DFT results

amorphous HfO$_{2}$ capacitor with Ti$_{3}$AlC(001) electrodes, O atom (bonded to 1 Al at 1.85 Å and 2 Hf at 2.03 to 2.73 Å; 2.0 Å into the amorphous HfO2 from the electrode's outer plane) in a stack; PBEsol ΔSCF on r²SCAN geometries (remark: atoms' shifts narrowly missed their lab check; one small model of the interface; the stack's own moments are left out; the shift's zero is unsure by a few tenths of an eV); core-level shift (CLS) of O 1s from its mean binding energy in amorphous HfO$_{2}$ between 3 and 5.5 Å from the metal: -1.16 eV; initial-state part of the O 1s XPS chemical shift, measured from the mean peak position 3–5.5 Å away from the metal in the amorphous HfO$_{2}$: -0.75 eV; final-state (relaxation) component of the O 1s chemical shift referenced to the mean peak position in amorphous HfO$_{2}$ at 3 to 5.5 Å from the metal: -0.41 eV
amorphous In-Zn oxide (In:Zn = 1:3), O atom (neighbours Zn at 1.88 Å (which has 4 O), Zn at 1.98 Å (4 O), Zn at 2.05 Å (4 O), In at 2.28 Å (6 O)), defect-free, quenched sample 3; HSE06 ΔSCF on r²SCAN geometries (remark: not checked against measurements; a learned potential made the glass); O 1s core-level shift (CLS) from the mean O binding energy in the pristine film: -0.22 eV
non-crystalline In-Zn oxide of metal composition In:Zn = 1:2, O atom (neighbours Zn at 1.96 Å (which has 4 O), Zn at 2.04 Å (5 O), Zn at 2.06 Å (4 O), Zn at 2.09 Å (4 O), In at 2.63 Å (5 O); 3.93 Å from the defect) at an O vacancy holding one H (charge -1; as H on metal; the missing O was bonded to 4 In; nearest metals In at 1.9 Å, In at 2.2 Å, In at 2.3 Å, In at 2.7 Å and Zn at 2.9 Å); HSE06 ΔSCF on r²SCAN geometries (remark: not checked against measurements; a learned potential made the glass; it may ionize in a larger cell; metals trap two of the electrons, and in HSE06 such forms are almost never as stable as charge +1; without the cell's charged background, about 0.2 eV higher per unit of positive charge); O 1s core-level shift (CLS) from the mean O binding energy in the pristine film: 0.03 eV
monoclinic gallia, O–O defect pair ($\mathrm{O_{i}}$–$\mathrm{O_{i}}$), charge -2, atom: O with 1 O at 1.43 Å and 2 Ga at 1.89 to 2.10 Å, part of the defect; PBEsol ΔSCF on r²SCAN geometries (remark: such values missed their lab check); ΔE$_{B}$(O 1s) relative to the perfect-crystal O site average: 0.40 eV
HfO$_{2}$ with an interfacial layer of SiO$_{2}$ on Si$_{0.75}$Ge$_{0.25}$(001) strained to match silicon, O atom (bonded to 2 Si at 1.61 to 1.63 Å with an angle of 147°; 2.6 Å into the amorphous SiO2 from the Si0.75Ge0.25/SiO2 interface at the channel's lower face) in a stack; PBEsol ΔSCF on HSE06 geometries (remark: atoms' shifts narrowly missed their lab check; one small model of the interface; the alloy is an ordered stand-in); O 1s photoelectron peak shift in binding energy, zeroed at the mean line within the amorphous SiO$_{2}$ film on the channel's upper side: 0.00 eV; O 1s binding energy shift due to initial-state effects, relative to the line averaged over the interior of the amorphous SiO$_{2}$ film on the channel's upper side: 0.05 eV; final-state term of ΔBE(O 1s) vs. avg. BE inside a-SiO$_{2}$ on the channel's top side: -0.05 eV
Al$_{2}$O$_{3}$ on InGaZn$_{4}$O$_{7}$ (both amorphous), O atom (bonded to 2 Al at 1.84 to 1.89 Å and 1 Zn at 1.87 Å; 3.2 Å from the defect's centre; 0.3 Å into the amorphous Al2O3 from the interface) at C on O's site with added H (charge +3; 1.8 Å into the amorphous InGaZn4O7 from the interface) in a stack; r²SCAN ΔSCF on HSE06 geometries (remark: atoms' shifts narrowly missed their lab check; one small model of the interface; includes a wider rearrangement of the stack; a lower structure may be missing); XPS binding-energy shift of O 1s from the same atom's defect-free value: 0.29 eV
a-HfO$_{2}$/a-SiO$_{2}$ MIM structure (TiN(001) electrodes, added O dose of 1.7 × 10¹⁴ atoms/cm²), O atom (bonded to 1 Al at 1.89 Å, 2 Hf at 2.07 to 2.16 Å and 1 Ti at 2.22 Å; bonded to the added Al; 2.1 Å into the amorphous HfO2 from the electrode's outer plane) at Al on N's site (2.3 Å into the amorphous HfO2 from the electrode's outer plane) in a stack; PBEsol ΔSCF on r²SCAN geometries (remark: atoms' shifts narrowly missed their lab check; one small model of the interface; includes a wider rearrangement of the stack; atoms move off their sites); XPS binding-energy shift of O 1s from the same atom's defect-free value: 1.30 eV; initial-state O 1s binding energy shift relative to the same atom in the defect-free structure: 1.11 eV; ΔE$_{B}$^final(O 1s), screening term only, vs. the same atom without the defect: 0.19 eV
non-crystalline Ga-Zn oxide of metal composition Ga:Zn = 2:1, O atom (of a hydroxyl; neighbours Ga at 1.85 Å (which has 4 O), Ga at 1.97 Å (4 O); H at 0.984 Å; 0.98 Å from the defect) at interstitial H (charge -1; as a hydroxyl; nearest metals Ga at 2.5 Å, Ga at 2.5 Å, Zn at 2.9 Å, Ga at 3.0 Å and Ga at 3.2 Å); HSE06 ΔSCF on r²SCAN geometries (remark: a learned potential made the glass; metals trap two of the electrons, and in HSE06 such forms are almost never as stable as charge +1; includes a lasting rearrangement of the glass; without the cell's charged background, about 0.2 eV higher per unit of positive charge); O 1s core-level shift (CLS) from the mean O binding energy in the pristine film: 1.56 eV
non-crystalline InGaZnO$_{4}$ formed by cooling at 270 kelvin per picosecond, O atom (of a hydroxyl; neighbours Zn at 2.08 Å (which has 4 O), In at 2.22 Å (6 O), In at 2.25 Å (6 O); H at 0.971 Å; 0.97 Å from the defect) at interstitial H (charge +1; as a hydroxyl; nearest metals In at 2.7 Å, Zn at 2.8 Å, In at 2.8 Å, In at 3.1 Å and In at 3.1 Å); HSE06 ΔSCF on r²SCAN geometries (remark: a learned potential made the glass; includes a lasting rearrangement of the glass; without the cell's charged background, about 0.2 eV higher per unit of positive charge); O 1s core-level shift (CLS) from the mean O binding energy in the pristine film: 1.51 eV
p(2×1)-O/Mo(110) (0.5 ML, threefold hollow), O atom (in C5H7O2; bonded to C, and to 3 Mo of the surface; one of 2 alike) of reacted acetylacetone (enol) (split into C5H7O2 (on Mo) and H (on Mo)), coverage 0.89 per nm²; RPBE ΔSCF on r²SCAN+rVV10 geometries (remark: not checked against measurements; other products may be lower); core-level O 1s binding-energy shift (relative to O bonded to C in gaseous Hacac, after adding the adsorbate-free surface's work function): 0.02 eV
bare (100) face of TiN, O atom (bonded to H and O; donating an H bond to N) of intact adsorbed H2O2, coverage 0.86 per nm²; PBEsol ΔSCF on r²SCAN+rVV10 geometries (remark: not checked against measurements; at best metastable, as a reacted form is lower); O 1s binding energy shift vs. O bound to H and O in gaseous H$_{2}$O$_{2}$, after adding the work function of the adsorbate-free surface: -5.89 eV
amorphous Al2O3 on β-Ga2O3(-201), O atom (bonded to 3 Ga at 1.78 to 1.94 Å; 2.9 Å from the defect's centre; 1.3 Å into the β-Ga2O3 from the interface) at an O vacancy with added F (charge +1; 1.1 Å into the β-Ga2O3 from the interface) in a stack; PBEsol ΔSCF on HSE06 geometries (remark: atoms' shifts narrowly missed their lab check; one small model of the interface; the glass has partly ordered); core-level O 1s binding-energy shift (relative to the mean line inside the β-Ga2O3 without the defect): 0.48 eV; initial-state part of the O 1s shift (relative to the mean line inside the β-Ga2O3 without the defect): 0.26 eV; final-state (screening) part of the O 1s shift (relative to the mean line inside the β-Ga2O3 without the defect): 0.22 eV
non-crystalline In-Zn oxide of metal composition In:Zn = 1:5, O atom (neighbours Zn at 1.95 Å (which has 4 O), Zn at 1.96 Å (4 O), Zn at 2.06 Å (4 O), Zn at 2.10 Å (4 O)), defect-free, quenched sample 2; LAK ΔSCF on r²SCAN geometries (remark: not checked against measurements; a learned potential made the glass); O 1s core-level shift (CLS) from the mean O binding energy in the pristine film: 0.35 eV
silicon, Li–O defect pair ($\mathrm{Li_{i}}$–$\mathrm{O_{i}}$), charge +1, atom: O with 2 Si at 1.65 Å and 1 Li at 1.87 Å, part of the defect; r²SCAN ΔSCF (remark: such values missed their lab check; one k-point can split like atoms by about 0.3 eV); O 1s core-level binding energy shift relative to interstitial O in charge state 0: 0.83 eV; initial-state contribution to the O 1s core-level shift relative to interstitial O in charge state 0: 0.84 eV; final-state contribution to the O 1s core-level shift relative to interstitial O in charge state 0: -0.01 eV
monoclinic HfO2 [P21/c], C on O's site next to a vacancy of O, charge 0, on the O site with 3 Hf at 2.04 to 2.14 Å and the O site with 4 Hf at 2.14 to 2.25 Å, atom: O with 4 Hf at 2.03 to 2.28 Å, 4.1 Å from the defect; r²SCAN ΔSCF (remark: such values missed their lab check); O 1s core-level shift relative to the same site in the perfect crystal: 0.41 eV; ΔE$_{B}$(O 1s) relative to the perfect-crystal O site average: 0.65 eV; initial-state component of the oxygen 1s XPS chemical shift, referenced to the same crystallographic site in the defect-free host: 0.40 eV; final-state relaxation contribution to the O 1s BE shift from the perfect-lattice value at the same site: 0.01 eV
amorphous In-Ga-Zn oxide (In:Ga:Zn = 1:4:1), O atom (neighbours Ga at 1.85 Å (which has 4 O), Zn at 1.89 Å (4 O), In at 2.05 Å (5 O); 3.82 Å from the defect) at an O vacancy (charge +2; the missing O was bonded to 1 In and 2 Ga; nearest metals Ga at 1.7 Å, Ga at 2.1 Å, In at 2.8 Å, Zn at 3.0 Å and Ga at 3.4 Å); r²SCAN ΔSCF (remark: not checked against measurements; a learned potential made the glass; without the cell's charged background, about 0.2 eV higher per unit of positive charge); O 1s core-level shift (CLS) from the mean O binding energy in the pristine film: -0.64 eV
low-cristobalite SiO$_{2}$ (101) facet carrying trimethylsilyloxy groups at 2.4/nm² and OH at 2.4/nm², O atom (in a molecule with no bond to the surface; bonded to C; accepting an H bond from O) of intact adsorbed acetic acid, coverage 0.61 per nm²; PBEsol ΔSCF on r²SCAN+rVV10 geometries (remark: not checked against measurements; one of several forms of this termination; at best metastable, as a reacted form is lower); O 1s core-level shift (CLS) from the line of O bound to C in gas-phase AcOH: -1.11 eV
Al$_{0.25}$Ga$_{0.75}$N(0001)–Al$_{2}$O$_{3}$ interface structure, O atom (bonded to 3 Ga at 1.92 to 2.23 Å and 1 Al at 1.94 Å; 0.1 Å from the defect's centre; 1.4 Å into the Al0.25Ga0.75N from the interface at the Ga face (0001) of Al0.25Ga0.75N) at an N vacancy (charge +3; 1.5 Å into the Al0.25Ga0.75N from the interface at the Ga face (0001) of Al0.25Ga0.75N) in a stack; r²SCAN ΔSCF on HSE06 geometries (remark: atoms' shifts narrowly missed their lab check; one small model of the interface; the glass has partly ordered; includes a wider rearrangement of the stack; atoms move off their sites; not converged with the cell's size); XPS binding-energy shift of O 1s from the same atom's defect-free value: 1.80 eV
amorphous In-Ga-Zn oxide (In:Ga:Zn = 3:2:1), O atom (neighbours In at 2.09 Å (which has 5 O), In at 2.17 Å (6 O), In at 2.28 Å (6 O), In at 2.42 Å (6 O)), defect-free, quenched sample 1; LAK ΔSCF on r²SCAN geometries (remark: not checked against measurements; a learned potential made the glass); O 1s core-level shift (CLS) from the mean O binding energy in the pristine film: -0.56 eV
GaN(0001)–Al$_{2}$O$_{3}$ interface structure, O atom (bonded to 1 Al at 1.78 Å and 1 Ga at 1.85 Å with an angle of 121°; 0.9 Å into the amorphous Al2O3 from the interface at the Ga face (0001) of GaN) in a stack; HSE06 ΔSCF (remark: atoms' shifts narrowly missed their lab check; one small model of the interface; the glass has partly ordered); O 1s BE shift (reference: mean peak position inside the amorphous Al$_{2}$O$_{3}$ film): -1.48 eV
a-In–Ga–Zn–O with cation ratio In:Ga:Zn = 4:2:3, O atom (neighbours Ga at 1.88 Å (which has 4 O), In at 2.05 Å (5 O), In at 2.06 Å (5 O); 2.43 Å from the defect) at an O vacancy (charge 0; the missing O was bonded to 3 In and 1 Zn; nearest metals Zn at 1.8 Å, In at 2.1 Å, In at 2.6 Å, In at 2.7 Å and Ga at 3.1 Å); LAK ΔSCF on r²SCAN geometries (remark: not checked against measurements; a learned potential made the glass); O 1s core-level shift (CLS) from the mean O binding energy in the pristine film: -0.06 eV
orthorhombic Hf0.5Zr0.5O2 between W(001) electrodes with 6.0 more O per nm², O atom (bonded to 1 Al at 1.80 Å, 1 W at 2.01 Å and 1 Zr at 2.20 Å; bonded to the added Al; 1.9 Å into the orthorhombic Hf0.5Zr0.5O2 from the electrode's outer plane that the polarization points towards) at Al on Zr's site (3.1 Å into the orthorhombic Hf0.5Zr0.5O2 from the electrode's outer plane that the polarization points towards) in a stack; r²SCAN ΔSCF (remark: atoms' shifts narrowly missed their lab check; one small model of the interface; the stack has a lower, rebuilt form); XPS binding-energy shift of O 1s from the same atom's defect-free value: -0.78 eV
bixbyite indium sesquioxide, Zn–vacancy defect pair (ZnIn–VO), charge +1, on the In site with 6 O at 2.13 to 2.23 Å, atom: O with 1 Zn at 2.08 Å and 3 In at 2.12 to 2.28 Å, 2.1 Å from the defect; HSE06 ΔSCF on r²SCAN geometries (remark: such values missed their lab check); binding-energy shift of the O 1s photoemission peak from its position in the defect-free material: 0.45 eV
Al2O3 on In0.5Ga0.5As(110), O atom (bonded to 2 Al at 1.79 to 1.82 Å and 1 Ga at 2.02 Å; 0.6 Å into the amorphous Al2O3 from the interface) in a stack; PBEsol ΔSCF on HSE06 geometries (remark: atoms' shifts narrowly missed their lab check; one small model of the interface; the alloy is an ordered stand-in); O 1s BE shift (reference: mean peak position inside the amorphous Al$_{2}$O$_{3}$ film): -0.77 eV; initial-state O 1s CLS (vs. a-Al$_{2}$O$_{3}$ interior average): 0.25 eV; screening contribution to the O 1s binding energy shift relative to the average in the amorphous Al$_{2}$O$_{3}$ interior: -1.02 eV
ZrO$_{2}$ on Al$_{2}$O$_{3}$ (both amorphous), O atom (bonded to 1 Al at 1.81 Å and 2 Zr at 2.12 to 2.14 Å; 0.1 Å into the amorphous Al2O3 from the interface) in a stack; PBEsol ΔSCF on HSE06 geometries (remark: atoms' shifts narrowly missed their lab check; one small model of the interface; includes this model's interface dipole); O 1s BE shift (reference: mean peak position inside the amorphous ZrO$_{2}$ film): 0.12 eV; initial-state O 1s CLS (vs. a-ZrO$_{2}$ interior average): -0.24 eV; screening contribution to the O 1s binding energy shift relative to the average in the amorphous ZrO$_{2}$ interior: 0.36 eV
m-HfO$_{2}$(010) with TiN(001) top and bottom electrodes, O atom (bonded to 1 Ti at 2.25 Å and 4 Hf at 2.27 to 2.50 Å; 2.2 Å into the monoclinic HfO2(010) from the electrode's outer plane) in a stack; PBEsol ΔSCF on r²SCAN geometries (remark: atoms' shifts narrowly missed their lab check; one small model of the interface; the stack has a lower, rebuilt form; the shift's zero is unsure by a few tenths of an eV); O 1s XPS chemical shift referenced to the average binding energy of sites 3 to 5.5 Å from the metal in monoclinic HfO$_{2}$(010): 0.15 eV; oxygen 1s chemical shift excluding final-state screening, referred to the average photoemission line in monoclinic-phase HfO$_{2}$(010) between 3 and 5.5 Å from the metal: 0.52 eV; final-state contribution to the O 1s core-level shift relative to the mean line 3 to 5.5 Å from the metal in monoclinic HfO$_{2}$(010): -0.37 eV
bare Ge(100), with buckled dimers (p(2×2)), O atom (in ClMoO2; bonded to Mo, and to Ge of the surface) of the adsorbed product of the step MoO2Cl2 → MoO2Cl* + Cl*, coverage 0.78 per nm²; HSE06 ΔSCF on r²SCAN+rVV10 geometries (remark: not checked against measurements; the product may have lower forms; less sure, as electrons probably drifted into a level that the hole pulls down); O 1s core-level shift (CLS) from the line of O bound to Mo in gas-phase MoO$_{2}$Cl$_{2}$: -3.38 eV
a-In–Ga–Zn–O with cation ratio In:Ga:Zn = 10:1:1, O atom (of those within 4 Å) whose 1s level changes most at an O vacancy holding one H (charge +1); LAK ΔSCF on r²SCAN geometries (remark: not checked against measurements; a learned potential made the glass; without the cell's charged background, about 0.2 eV higher per unit of positive charge); O 1s BE shift vs. the defect-free film's O mean (average of 12 sites): 0.32 eV; O 1s chemical shift with respect to the average O 1s binding energy in the defect-free film, lowest of 12 sites: -0.20 eV; XPS binding-energy shift of O 1s from the oxygen average in the defect-free film (highest value among 12 sites): 0.88 eV; average O 1s binding energy shift of the 3 O atoms coordinated by 3 In, with respect to the O average in the defect-free film: 0.11 eV; average O 1s binding energy shift of the 3 O atoms coordinated by 4 In, with respect to the O average in the defect-free film: 0.19 eV
bare (110) face of InP, O atom (bonded to P and In of the surface; one of 2 alike) of reacted O3 (split into 3 × O (on In and P)), coverage 0.68 per nm²; HSE06 ΔSCF on r²SCAN+rVV10 geometries (remark: not checked against measurements; other products may be lower); O 1s binding energy shift relative to O bonded to O in gas-phase O$_{3}$: -6.28 eV
amorphous Si3N4 with 4.3 NH2 and 4.3 NH per nm², O atom (in a molecule with no bond to the surface; bonded to C; accepting an H bond from N) of intact adsorbed HCOOH, coverage 0.86 per nm²; PBEsol ΔSCF on r²SCAN+rVV10 geometries (remark: not checked against measurements; one small patch, and a learned potential made the glass; the surface is metastable, as it has a lower form; less sure, as electrons probably drifted into a level that the hole pulls down); O 1s core-level shift (CLS) from the line of O bound to C in gas-phase HCOOH: -2.77 eV
a-In–Ga–Zn–O with cation ratio In:Ga:Zn = 1:3:2, O atom (of a hydroxyl; neighbours Zn at 2.07 Å (which has 4 O), In at 2.12 Å (5 O); H at 0.974 Å; 0.97 Å from the defect) at interstitial H (charge +1; as a hydroxyl; nearest metals Zn at 2.4 Å, Zn at 2.5 Å, In at 2.6 Å, Ga at 2.6 Å and In at 2.7 Å); LAK ΔSCF on r²SCAN geometries (remark: a learned potential made the glass; without the cell's charged background, about 0.2 eV higher per unit of positive charge); O 1s core-level shift (CLS) from the mean O binding energy in the pristine film: 0.98 eV
HfO$_{2}$ on SiO$_{2}$ (both amorphous), O atom (bonded to 1 H at 0.96 Å, 1 Si at 1.67 Å and 1 Hf at 2.23 Å; bonded to the added H; 1.6 Å into the amorphous SiO2 from the interface) at interstitial H (charge +1; 2.1 Å into the amorphous SiO2 from the interface) in a stack; PBEsol ΔSCF on HSE06 geometries (remark: atoms' shifts narrowly missed their lab check; one small model of the interface; not converged with the cell's size); XPS binding-energy shift of O 1s from the same atom's defect-free value: 3.39 eV; initial-state O 1s binding energy shift relative to the same atom in the defect-free structure: 2.57 eV